Calculated properties

hydroxylated α-Al2O3(1-102), with 4.1 terminal OH and 4.1 bridging OH per nm², surface Al atom (bonded to 4 O, and to O of the adsorbate; 0.7 Å below the adsorbate-free surface's top heavy atom) beside intact adsorbed acetic acid, coverage 0.82 per nm² by HSE06 ΔSCF on r²SCAN+rVV10 geometries (remark: a bond of the surface opens) → Al 2p3/2 CLS relative to the substrate component 0.80 eV
bixbyite In2O3 [Ia-3], Zn on In's site next to a vacancy of In, on the In site with 6 O neighbours at a mean 2.18 Å and the In site with 6 O neighbours at a mean 2.19 Å, net spin 0 μB at charge -2 and 1 μB at charge -3, in a metastable form at charge -2 by DD-r²SCAN (remark: one charge is never the lowest (negative U); a lower electronic state was found; the pair isn't bound at some charges; from an extrapolated curve; such values missed their lab check) → Franck–Condon relaxation energy in charge state -3 after a vertical transition from charge state -2 4.23 eV
gaseous Fe(allyl)2, name: bis(allyl)iron by binary-encounter-Bethe (BEB) theory on G0W0 levels//ωB97X-D3(BJ) (remark: not checked against measurements) → Maxwellian EII rate coefficient at kT_e = 2 eV 1.1e-15 m³/s, Maxwellian EII rate coefficient at kT_e = 3 eV 6.7e-15 m³/s, Maxwellian EII rate coefficient at kT_e = 5 eV 3.5e-14 m³/s, Maxwellian EII rate coefficient at kT_e = 10 eV 1.6e-13 m³/s
GeS2 in non-crystalline form, reaction Ge-S + HCl → Ge-Cl + H-S of one molecule with one Ge-S bond, for cleavage of one 2.35 Å bond selected for a low transition-state energy, where the attacked Ge has 2 S neighbors and the departing S has 2 Ge neighbors, with an Ge–S–Ge angle of 83° by PBE0-D3(BJ) on r²SCAN+rVV10 geometries (remark: a learned potential made the glass; the attacked bond doesn't fully break) → theoretical Γ-point band gap of the cell at the transition state 3.25 eV, theoretical zone-centre energy gap of the cell at the product geometry 3.34 eV
Ge(001) surface with a 2×1 surface unit cell and Cl termination, reaction SiH2Cl2(g) + Cl* → H* + SiHCl3(g) (exchange with a surface group; the two bonds swap partners) at a surface Ge atom, surface supercell of 2.56 nm² by transition-state theory on HSE06-D3(BJ)//r²SCAN+rVV10 (remark: not checked against measurements) → base-10 logarithm of the per-site rate (s⁻¹, per free site) of barrier crossing from the gas at 1 Torr and 300 °C -7.9, base-10 logarithm of the per-site rate (s⁻¹, per free site) of barrier crossing from the gas at 1 Torr and 400 °C -6.5, base-10 logarithm of the per-site rate (s⁻¹, per free site) of barrier crossing from the gas at 1 Torr and 500 °C -5.5, log10 k (s⁻¹) for barrier crossing from the adsorbed state, 300 °C 0.8, log10 k (s⁻¹) for barrier crossing from the adsorbed state, 400 °C 2.5, log10 k (s⁻¹) for barrier crossing from the adsorbed state, 500 °C 3.7
reaction Sc(N(CH3)2)3* → Sc(CH3NCH2)(N(CH3)2)2* + H* on Al/Sc-terminated Al3Sc(111) precovered with 10.3 H per nm², A = 2.03 nm² by harmonic transition-state theory on rev-vdW-DF2 (remark: this method missed its lab check on clean surfaces' barriers; the surface itself rearranges; may be too fast, as any rise to the separated fragments isn't counted) → 200 °C forward rate constant, log10(k/s⁻¹) 2.1, 300 °C forward rate constant, log10(k/s⁻¹) 3.9, 400 °C forward rate constant, log10(k/s⁻¹) 5.2
Q³ α-cristobalite SiO2(101) surface (4.9 SiOH nm⁻²), band of the Si-O stretch of OH bonded to Ru and Si (one mode per cell) at the reacting site after the step O-H* + Ru(EtCp)(dmpd) → O-Ru(dmpd)* + EtCpH (dmpd = 2,4-dimethylpentadienyl), simulation cell of 1.6 nm² by PBEsol (remark: not checked against measurements; the product may have lower forms; rough, from few k-points) → IR intensity per cell summed over both in-plane directions 130 km/mol
β-Si3N4(0001) with 6.0 OH and 6.0 NH per nm², band of the antisymmetric C-H stretch of CH3 bonded to N (the lower in wavenumber of 2 such; 9 modes per cell) at the reacting site after the step O-H* + Hf(NMe2)4 → O-Hf(NMe2)3* + HNMe2, 1.5 nm² cell by r²SCAN+rVV10 (remark: not checked against measurements; the product may have lower forms) → infrared intensity per cell for polarization perpendicular to the surface 120 km/mol
quarter-monolayer O on Ir(111), fcc hollow sites, (2×2) periodicity, reaction Pt(MeCp)Me3 → Pt(MeCp)Me2* + Me* (dissociative adsorption), surface supercell of 1.02 nm² by r²SCAN+rVV10 → zero-point energy correction to the adsorption energy before reaction -0.03 eV, ZPE contribution to the overall reaction energy, from the separated reactants to the product -0.01 eV
individual Ti adatom at the Ag(111) B-step with triangular microfacets by RPBE (remark: the same calculation in r2SCAN+rVV10 missed its lab check on metal adatoms; the adatom is metastable, as it's lower once it enters or rearranges the surface) → atomic adsorption energy at the ascending step edge, relative to the free atom (negative if bound) -2.961 eV
amorphous InGaZnO4 (cooled at 3 K/ps), O atom (bonded to 1 In, 1 Ga and 1 Zn at 1.83 to 2.15 Å) (the lower in coupling of 2 such), defect-free, quenched sample 6 by HSE06 on r²SCAN geometries (remark: such values missed their lab check; a learned potential made the glass) → ¹⁷O NMR quadrupolar coupling parameter C_Q 4.64 MHz
gas-phase protolysis TaH3Cp2 + CH3CH2OH → TaH3(CH3CH2O)Cp + CpH by transition-state theory with Eckart tunneling on ωB97M-V//ωB97X-D3(BJ) (remark: this method missed its lab check on rates; part of the path wasn't followed, so the barrier may be higher) → log10 of the bimolecular rate constant in cm³/(molecule·s) at 100 °C (high-pressure limit) -33.2, log10 of the bimolecular rate constant in cm³/(molecule·s) at 200 °C (high-pressure limit) -29.3, log10 of the bimolecular rate constant in cm³/(molecule·s) at 300 °C (high-pressure limit) -26.7, log10 of the bimolecular rate constant in cm³/(molecule·s) at 400 °C (high-pressure limit) -24.8
adsorbate-free Nb(110) surface, ordered monolayer of the thiol C6H6S (R-SH → RS* + ½ H2, R = phenyl), 4.34 × 10¹⁴ molecules/cm², 2 per cell by BEEF-vdW on rev-vdW-DF2 geometries (remark: not checked against measurements) → reaction energy per molecule relative to the uncoated surface and gas-phase molecules (negative = favorable) -2.69 eV, Φ_bare 4.68 eV
PdAl [P213], Al_Pd–Pd_i complex, most stable configuration found by RPBE + dilute-defect thermodynamics with r²SCAN vibrations (remark: not checked against measurements) → log10 ceq (per lattice site) at 400 °C, stoichiometric composition -22.4, base-10 logarithm of the equilibrium number of defects per lattice site at 400 °C in off-stoichiometric material with 0.2 at.% excess aluminum -18.8, base-10 logarithm of the equilibrium number of defects per lattice site at 400 °C in off-stoichiometric material with 0.2 at.% excess palladium -26.0
wurtzite aluminum nitride, complex of Be on the Al site and a vacancy on the N sublattice, overall spin moment 0 μB when the defect charge is +2, 1 μB when it is +1 by HSE06 (remark: such values missed their lab check) → Franck–Condon relaxation energy in charge state +2 after a vertical transition from charge state +1 1.27 eV, Huang–Rhys factor in charge state +2, starting from the geometry of charge state +1 35, effective mode energy in charge state +2, one-dimensional +2/+1 configuration coordinate 33 meV, Franck–Condon relaxation energy in charge state +1 after a vertical transition from charge state +2 1.34 eV, Huang–Rhys factor in charge state +1, starting from the geometry of charge state +2 34, effective mode energy in charge state +1, one-dimensional +2/+1 configuration coordinate 35 meV
amorphous oxide with a metal composition of In:Ga:Zn = 3:2:1, In atom (bonded to 5 O; 3.20 Å from the defect) at an O vacancy (charge 0; the missing O was bonded to 3 In and 1 Zn; nearest metals In at 1.9 Å, Zn at 1.9 Å, In at 2.1 Å, In at 3.2 Å and Zn at 3.5 Å) by LAK on r²SCAN geometries (remark: such values missed their lab check, which had only other elements; a learned potential made the glass; it may ionize in a larger cell) → C_Q(¹¹⁵In) 316 MHz
a Si vacancy near the interface of SiO2 on Si(111), 4.7 Å into the Si from interface 2, at a site bonded to 4 Si by HISS (remark: one site in one model; the same calculation in HSE06 missed its lab check) → effective correlation energy U (negative for negative-U behavior), charge state 0 0.84 eV, effective correlation energy U (negative for negative-U behavior), charge state -1 0.66 eV
hafnium carbide [Fm-3m], interstitial Ru atom by PBEsol on r²SCAN geometries (remark: not checked against measurements) → heat of solution of Ru from bulk ruthenium 8.79 eV
amorphous oxide with a metal composition of In:Ga:Zn = 4:1:1, O atom (neighbours Ga at 1.83 Å (which has 4 O), In at 2.06 Å (5 O), In at 2.11 Å (5 O); 2.66 Å from the defect) at an O vacancy (charge +2; the missing O was bonded to 2 In and 1 Ga; nearest metals In at 2.3 Å, Ga at 2.6 Å, In at 2.8 Å, Zn at 3.0 Å and In at 3.8 Å), spectral broadening 1 eV, measured ZnO peak used as the energy calibration standard by r²SCAN with a full core hole (remark: such values missed their lab check; a learned potential made the glass) → rising-edge energy at 0.25 Mb in the O K-edge absorption spectrum 531.76 eV, O K-edge XAS centroid (528–548 eV) 538.38 eV, O K-edge XAS peak position (1st of 3 peaks) 533.4 eV, photon energy of O K-edge absorption peak 2 of 3 537.2 eV, O K-edge absorption peak energy (3rd of 3 peaks) 539.1 eV
monoclinic zirconia [P21/c], complex of Cl on the O site and an interstitial F atom, charge -1, spin 1/2, on the O site with 3 Zr at a mean 2.09 Å, about C1 symmetry, nucleus: Cl with 4 Zr at 2.48 to 2.85 Å, 5 O at 2.54 to 2.82 Å and 1 F at 2.55 Å, part of the defect, 2.48 Å from the atom with the most spin by DD-PBE0 on HSE06 geometries (remark: the sign means little, as η is near 1) → quadrupolar coupling constant CQ of chlorine-35 -11.7 MHz
protonolysis reaction Al(C2H5)2Cl(g) + HCl(g) → Al(C2H5)Cl2(g) + C2H6(g) by ωB97M-V//ωB97X-D3(BJ) (remark: this method missed its lab check on activation energies) → 298 K activation enthalpy for the singlet channel measured from the separated-reactant asymptote 1.8 kJ/mol
o-hafnium oxide [Pca21], complex of C on the O site and Ti on the Hf site, charge -1, spin 1/2, on the O site with 3 Hf at a mean 2.10 Å, about C1 symmetry, nucleus: Hf with 6 O at 2.03 to 2.29 Å and 1 C at 2.25 Å, 2.25 Å from the atom with the most spin by HSE06 (remark: hardly checked against measurements for such a metal; this charge is never the stable one; the electron may be partly the host's own; the isotropic part lacks core polarization) → ¹⁷⁷Hf isotropic hyperfine parameter a_iso -5.94 MHz, ¹⁷⁷Hf dipolar HFC A_dip (A∥ = A_iso + 2A_dip) 1.15 MHz
polar o-HfO2 co-doped on the cation sublattice with Y (6.25%) and Nb (6.25%), (001) epitaxial film, biaxial strain of +2%, alloy modelled by one Hf28Y2Nb2O64 SQS, spatially uniform switching where the spacer layers turn polar and the polar layers turn into spacers by PBEsol (remark: the same calculation in r2SCAN+rVV10 missed its lab check; real films switch at far lower fields) → ideal coercive field from the steepest point of the switching energy profile, forward 25.0 MV/cm, intrinsic coercive field from max. dE/dP along the path, backward switching 37.8 MV/cm
single zirconium adatom at a close-packed step of Pt(100) by r²SCAN+rVV10 (remark: this method missed its lab check on metal adatoms; the program warned about an electronic state; one such structure, met by chance) → adsorption energy referenced to the free atom, for the incorporated or reconstructed state -9.900 eV